First-principles data

Formula & Symmetry & System & Method & Remark & Result \\
\hline
MnFe2Ni3 & #123 & Au_Ni center (site 4 of 4), x_Au = 8.33% & DFT-PBEsol & - & lattice parameter a 2.487 Å; c 21.45 Å; average bond length at the dopant site (12 nearest neighbors) 2.586 Å; ΔV/V (per-atom volumes) 3.788 % \\
CoNi5 & #187 & - & MEAM (force field) & without LO-TO splitting & maximum zone-center phonon frequency (no LO-TO splitting) 305 cm-1 \\